Task: estimate the HSE06 result for nickel atom replacing tungsten next to a missing selenium atom in a free-standing 2H-WSe2 monolayer.
Answer: most stable charge with Fermi level in mid gap 0.00 e, highest stable charge 1 e and lowest stable charge -1 e